{"compound": "C", "space_group": "Fd-3m", "system": "Ge substituting for C at the Lomer dislocation, Burgers vector 1/2⟨110⟩, line along ⟨110⟩, glide plane (001), core structure: 5/7 ring, one defect per 10.1 Å of line", "method": "r²SCAN", "remark": "the crystal between the cell's cores is strongly sheared", "distance between Ge and its closest neighboring atom at the core, charge 0 [Å]": 1.85, "Löwdin atomic charge of Ge at the dislocation core (defect charge state 0) [e]": 0.91, "core-centre distance of the minimum-energy site, charge 0 [Å]": 1.4, "excess Voronoi volume, in the undecorated dislocation core, of the lowest-energy site for defect charge 0 [%]": 29.4}